V₄SnS₈ in F-43m, No. 216 by r2SCAN + SOC → magnetocrystalline anisotropy constant -0.033 MJ/m³, magneto-crystalline anisotropy energy E_MCA -0.013 meV per magnetic atom
Pt₂FeMn in P4/mmm, No. 123 by r2SCAN + SOC → magnetocrystalline anisotropy constant -0.58 MJ/m³, magneto-crystalline anisotropy energy E_MCA -0.10 meV per magnetic atom
RhFeS₄ in P2₁/c, No. 14 by r2SCAN + SOC → magnetocrystalline anisotropy constant 0.067 MJ/m³, magneto-crystalline anisotropy energy E_MCA 0.018 meV per magnetic atom
Cr3RuRh2 in P4/mmm by r2SCAN + SOC → magnetocrystalline anisotropy constant -0.13 MJ/m³, magneto-crystalline anisotropy energy E_MCA -0.021 meV per magnetic atom